{"compound": "(001)-oriented Ti2MoGe6 surface", "space_group": "No. 21", "system": "20.1 Å thick layer", "method": "DFT-LDA", "surface energy [J/m2]": 1.87}
{"compound": "TaIrGe", "space_group": "No. 216", "system": "Pt on the Ir site, 1/8 substitution", "method": "PET-OMat-S (machine-learned potential)", "substitution energy E_sub [eV]": 0.17}
{"compound": "PdNi7", "space_group": "Fm-3m", "system": "neutral Pd-on-Ni antisite (next to 12 Ni), 32-atom cell", "method": "r²SCAN", "mean radial shift ⟨Δr⟩ of the defect's first neighbours (negative if inward) [angstrom]": 0.049, "largest displacement of a host atom [angstrom]": 0.049}
{"compound": "(110)-oriented Y2AgSe surface", "space_group": "No. 63", "system": "7.8 Å thick layer", "method": "HSE", "remark": "doubtful: it includes the strain energy of another functional's geometry", "surface energy [J/m2]": 1.14}